Compound, Symmetry, Case, Theory, Result
AgBiOTe, #129, -, r²SCAN+rVV10, E_form -0.7 eV/atom
Sb2F7, P21/m, (110) surface, r²SCAN+rVV10, specific surface energy 0.3 J/m2
Zn3Se2S, Cc, -, "G₀W₀@r²SCAN, before the exciton", calculated G0W0 band gap without excitonic effects 2.85 eV
ZnAl₂GeN₄, #31, -, HSE06 hybrid DFT, E_form -0.9 eV/atom
ZrHg₇As₁₆ (zirconium mercury arsenide), #5, -, r²SCAN+rVV10, atomic volume 24 Å³/atom
Mo2CuAl5, P4/mmm, -, r2SCAN meta-GGA, E_form -0.3 eV/atom
Ag₈Hg₃Sn₄TaSe₁₆, #1, -, r²SCAN+rVV10, shear modulus 10 GPa; Young modulus 27 GPa
LaPtI (lanthanum platinum iodide), #164, spin polarization neglected, r2SCAN meta-GGA, atomic volume 34 Å³/atom